Calculated properties

| Formula | Space group | Functional | Remark | Top optical phonon [cm⁻¹] |
|---|---|---|---|---|
| orthorhombic ordered Zr1.5Ti0.5N | Amm2, No. 38 | DFT-PBE | without LO-TO splitting | 541 |
| orthorhombic ordered W0.5Mo0.5Si2 | Cmmm, No. 65 | DFT-PBE | without LO-TO splitting | 427 |
| monoclinic ordered NiGe0.5Si0.5 | P21/m, No. 11 | DFT-PBE | without LO-TO splitting | 380 |
| Mg2SnSiN4 | I-4 | PET-OMAD-S (machine-learned potential) | without LO-TO splitting | 757 |
| tetragonal Cl4H2Mg3 | I4/mmm, No. 139 | DFT-PBEsol | without LO-TO splitting | 1673 |
| rhombohedral As2MgSn | R3m, No. 160 | SevenNet-l3i5 (machine-learned potential) | without LO-TO splitting | 272 |
| hexagonal MoN2Nb | P-6m2, No. 187 | DFT (r2SCAN) | without LO-TO splitting | 596 |
| MoCrO5S | Pm | PET-OMat-S+D3(BJ) (machine-learned potential) | without LO-TO splitting | 979 |
| Ta2NbC3 | P-3m1 | DFT-PBEsol | without LO-TO splitting | 669 |
| rhombohedral ordered In0.2Al0.8P0.4As0.6 | R3m, No. 160 | PET-MAD-S 1.6 (machine-learned potential) | without LO-TO splitting | 442 |
| VWN2 | Imm2 | MACE-MPA-0 (machine-learned potential) | without LO-TO splitting | 441 |
| rhombohedral ordered Hf0.25Zr0.25Ti0.5N | R-3m, No. 166 | PET-MAD-S 1.6 (machine-learned potential) | without LO-TO splitting | 555 |
| CoNiB | Ima2 | MACE-MPA-0 (machine-learned potential) | without LO-TO splitting | 487 |
| tetragonal AgW4 | I4/mmm, No. 139 | EAM (force field) | without LO-TO splitting | 199 |
| rhombohedral AlInNSb | R3m, No. 160 | PET-MAD-S 1.6 (machine-learned potential) | without LO-TO splitting | 683 |
| trigonal Ga2InO6Sc | P-3m1, No. 164 | DFT-PBEsol | without LO-TO splitting | 667 |
| trigonal CGe3 | P3m1, No. 156 | PET-OMat-S (machine-learned potential) | without LO-TO splitting | 572 |
| Ag2CuIn | P3m1 | DFT-PBEsol | without LO-TO splitting | 195 |
| orthorhombic MoSi6Ta2 | C222, No. 21 | DFT-PBEsol | without LO-TO splitting | 426 |
| monoclinic Fe5Mn | C2/m, No. 12 | SevenNet-0 (machine-learned potential) | without LO-TO splitting | 240 |
| Sr2TiNbO6 | I4/m | SevenNet-l3i5 (machine-learned potential) | without LO-TO splitting | 708 |
| orthorhombic C3HfTa2 | Immm, No. 71 | DFT-PBE | without LO-TO splitting | 637 |
| monoclinic Bi2Sb4Se6Te3 | C2/m, No. 12 | PET-OMat-S+D3(BJ) (machine-learned potential) | without LO-TO splitting | 177 |
| orthorhombic Co2MoSi2Ti | Pmc21, No. 26 | PET-OMat-S (machine-learned potential) | without LO-TO splitting | 460 |
| monoclinic GeNbSiTi | Cm, No. 8 | PET-OMat-S (machine-learned potential) | without LO-TO splitting | 396 |
| orthorhombic PtReS2Te2 | Imm2, No. 44 | PET-MAD-S 1.6 (machine-learned potential) | without LO-TO splitting | 413 |
| Mg2CdZnS4 | P3m1 | DFT-PBE | without LO-TO splitting | 384 |
| rhombohedral N2SiZn | R3m, No. 160 | PET-MAD-S 1.6+D3(BJ) (machine-learned potential) | without LO-TO splitting | 1024 |
| trigonal ordered Mg0.25Cd0.25Zn0.5O | P3m1, No. 156 | DFT-PBE | without LO-TO splitting | 563 |
| tetragonal NbRu3Ta2 | P4/mmm, No. 123 | DFT-PBE | without LO-TO splitting | 195 |
| Sb2STe2 | C2/m | PET-MAD-S 1.6+D3(BJ) (machine-learned potential) | without LO-TO splitting | 236 |
| In4P2AsSb | Cm | PET-OMat-S (machine-learned potential) | without LO-TO splitting | 288 |